First-principles data

* ScAlN2 (space group P3m1), neutral Sc vacancy, 36-atom cell, from the pure elements: PBE formation energy 9.6 eV
* As2 Ga1 In4 P3 (space group #8), neutral native phosphorus interstitial (P_i), 30-atom supercell, elemental reference states: LDA (remark: doubtful: it includes the strain energy of another functional's geometry) formation energy 1.6 eV
* Li2 Y1 (space group #227), neutral lithium-site vacancy (VLi), 24-atom host supercell, Y-rich regime: MACE-MPA-0 (machine-learned potential) formation energy 0.9 eV
* cubic Hf3N4 (space group I-43d), neutral N vacancy, 28-atom cell, N-rich: PBEsol formation energy 3.5 eV
* In1 N3 Sc1 Y1 (space group #156), neutral scandium-on-indium antisite defect (ScIn), 24-atom supercell, elemental reference states: PBE formation energy -4.2 eV
* In1 N6 Sc3 Y2 (space group #6), neutral scandium-site vacancy (VSc) (site 3 of 3), 36-atom supercell, elemental reference states: PBE formation energy 8.9 eV
* V (space group Im-3m), neutral V vacancy, 32-atom cell, from the pure elements: PBE formation energy 2.4 eV; vs experiment: V (Im-3m): vacancy formation energy = 2.1 eV (monovacancy formation enthalpy, positron annihilation)
* Pd1 Pt1 W1 (space group #44), neutral palladium-on-tungsten antisite defect (PdW), biaxial ε_∥ = -1.2%, (001) plane in the ordered lattice's basis, cell size 27 atoms, μ_i at pure-element values: r2SCAN formation energy 0.5 eV